DFT results

Ru-Pd compound RuPd$_{8}$ in I4/mmm, #139; DFT (r2SCAN); ε′(633 nm) -19; dielectric loss factor ε″ at 633 nm wavelength 25
La-Mg-Fe compound La$_{2}$MgFe$_{2}$ in Cmmm, #65; DFT (r2SCAN); ε′(633 nm) -3.9; dielectric loss factor ε″ at 633 nm wavelength 18
Cu$_{5}$Si (copper silicide) in P-62m, #189; DFT (r2SCAN); ε′(633 nm) -13; dielectric loss factor ε″ at 633 nm wavelength 12
D024 Pt$_{3}$Zr in P6$_{3}$/mmc, #194; DFT (r2SCAN); ε′(633 nm) 17; dielectric loss factor ε″ at 633 nm wavelength 31
Y-Ru-Al compound Y$_{2}$RuAl$_{3}$ in P6$_{3}$/mmc, #194; DFT (r2SCAN); ε′(633 nm) 2.0; dielectric loss factor ε″ at 633 nm wavelength 22
FeNi$_{2}$GaN (iron nickel gallium nitride) in P4/mmm, #123; DFT (r2SCAN); ε′(633 nm) 5.8; dielectric loss factor ε″ at 633 nm wavelength 15
La-Ir-Ag-In compound La$_{5}$Ir$_{2}$AgIn$_{2}$ in P4/mbm, #127; DFT (r2SCAN); ε′(633 nm) -2.4; dielectric loss factor ε″ at 633 nm wavelength 16
Ag-Ga-Al compound Ag$_{3}$Ga$_{8}$Al$_{2}$ in C2/m, #12; DFT (r2SCAN); ε′(633 nm) -28; dielectric loss factor ε″ at 633 nm wavelength 33
Mg2In6Sn in C2/m; DFT (r2SCAN); ε′(633 nm) -36; dielectric loss factor ε″ at 633 nm wavelength 21
La-Fe-Sn compound La$_{3}$FeSn in Pm-3m, #221; DFT (r2SCAN); ε′(633 nm) 6.7; dielectric loss factor ε″ at 633 nm wavelength 20
LaMg$_{2}$N$_{2}$ (lanthanum magnesium nitride) in P-3m1, #164; DFT (r2SCAN); ε′(633 nm) 3.2; dielectric loss factor ε″ at 633 nm wavelength 1.3
Ca-Pd-In compound CaPd$_{4}$In in F-43m, #216; DFT (r2SCAN); ε′(633 nm) -8.2; dielectric loss factor ε″ at 633 nm wavelength 19
Zr-Mo-Bi compound Zr$_{6}$MoBi$_{2}$ in P-62m, #189; DFT (r2SCAN); ε′(633 nm) 1.8; dielectric loss factor ε″ at 633 nm wavelength 22
ZnPtIr$_{2}$Mg$_{2}$Y$_{3}$ in Amm2, #38; DFT (r2SCAN); ε′(633 nm) -6.8; dielectric loss factor ε″ at 633 nm wavelength 19
SrRuN$_{3}$ (strontium ruthenium nitride) in P2/m, #10; DFT (r2SCAN); ε′(633 nm) -1.7; dielectric loss factor ε″ at 633 nm wavelength 15
LaAu2Ga3 in P6/mmm; DFT (r2SCAN); ε′(633 nm) -9.2; dielectric loss factor ε″ at 633 nm wavelength 20
Sr$_{2}$Ag$_{3}$In$_{4}$Ge (strontium silver indium germanide) in P-4m2, #115; DFT (r2SCAN); ε′(633 nm) -9.7; dielectric loss factor ε″ at 633 nm wavelength 14
Y2Pd14B5 in I41/amd; DFT (r2SCAN); ε′(633 nm) -1.5; dielectric loss factor ε″ at 633 nm wavelength 22
CaPd3Zn2 in P6/mmm; DFT (r2SCAN); ε′(633 nm) -5.4; dielectric loss factor ε″ at 633 nm wavelength 19
PaHSeI in R3m, #160; r²SCAN+rVV10; ε′(633 nm) 7.8; dielectric loss factor ε″ at 633 nm wavelength 0.18
PrYbSe$_{3}$ (praseodymium ytterbium selenide) in Cmcm, #63; r²SCAN+rVV10; ε′(633 nm) 7.5; dielectric loss factor ε″ at 633 nm wavelength 1.6
Ni-Al compound NiAl$_{8}$ in I4/mmm, #139; DFT (r2SCAN); ε′(633 nm) -29; dielectric loss factor ε″ at 633 nm wavelength 28
BaLaNi$_{2}$P$_{2}$ (barium lanthanum nickel phosphide) in P-3m1, #164; DFT (r2SCAN); ε′(633 nm) 1.0; dielectric loss factor ε″ at 633 nm wavelength 9.1
Ti2Pt2Cu in P4/mbm; DFT (r2SCAN); ε′(633 nm) 0.35; dielectric loss factor ε″ at 633 nm wavelength 22
Y$_{10}$Ge$_{3}$Bi$_{3}$ in P-62m, #189; DFT (r2SCAN); ε′(633 nm) 6.0; dielectric loss factor ε″ at 633 nm wavelength 17
La$_{2}$Pt$_{4}$GaP$_{3}$ (lanthanum platinum gallium phosphide) in P-4m2, #115; DFT (r2SCAN); ε′(633 nm) 5.6; dielectric loss factor ε″ at 633 nm wavelength 16
Lu5Re2C7 in Cmmm; DFT (r2SCAN); ε′(633 nm) 8.1; dielectric loss factor ε″ at 633 nm wavelength 14
Ti-Ta-Cu-Au compound TiTaCuAu in P4mm, #99; DFT (r2SCAN); ε′(633 nm) 13; dielectric loss factor ε″ at 633 nm wavelength 29
Zr3C2P in P63/mmc; DFT (r2SCAN); ε′(633 nm) 12; dielectric loss factor ε″ at 633 nm wavelength 22
Ca-Pt-Au compound CaPt$_{2}$Au$_{4}$ in I4/mmm, #139; DFT (r2SCAN); ε′(633 nm) -6.5; dielectric loss factor ε″ at 633 nm wavelength 16
cubic NiP$_{2}$ in Pa-3, #205; DFT (r2SCAN); ε′(633 nm) 25; dielectric loss factor ε″ at 633 nm wavelength 29
Nb$_{5}$Ge$_{3}$ (niobium germanide) in P6$_{3}$/mcm, #193; DFT (r2SCAN); ε′(633 nm) 1.5; dielectric loss factor ε″ at 633 nm wavelength 27